Computed values

- a-ZrO2/LaMg interface: DFT-r2SCAN (remark: a learned potential made the glass; this method failed a lab check: effective work function on HfO₂) effective work function 3.570 eV
- molybdenum diselenide (0001)/tin selenide (010) (Cmcm) interface: r2SCAN+rVV10 with HSE06 band edges valence offset (film less substrate) -0.91 eV, conduction offset (film less substrate) 0.00 eV
- diplatinum silicide (100)/NbRuSb (100) Schottky contact: r2SCAN+rVV10 with HSE06 band edges (remark: this method failed a lab check: a barrier's change between two metals on one substrate) electron barrier 0.21 eV, hole barrier 0.78 eV
- a-La2Si2O7 on top of 4H-SiC: DFT-r2SCAN (remark: a learned potential made the glass) insulator density 4.480 g/cm³, insulator's optical permittivity 3.163
- YAs on CdS(000-1): r2SCAN with HSE06 band edges (remark: this method failed a lab check: a barrier's change between two contacts on one III–V crystal; this method failed a lab check: a barrier's change between two nitrides or other such compounds on Si or Ge) electron barrier 1.06 eV, hole barrier 1.10 eV
- barium fluoride (111) covered by aluminum (001): r2SCAN+rVV10 (remark: this method failed a lab check: a work of adhesion's change between two substrates) work of separation 0.47 J/m², work of adhesion (at most twice the metal's surface energy) 0.47 J/m², contact angle 127 degrees
- PdCoO2 (0001) grown on yttrium scandate (110): r2SCAN+rVV10 shortest distance across 2.00 Å, interface dipole 1.41 eV
- trigonal silica (10-10) grown on tungsten carbide (11-20): r2SCAN+rVV10 (remark: this method missed its lab check) static permittivity of the film's bulk crystal along the normal 4.51, electronic permittivity of the film's bulk crystal along the normal 2.43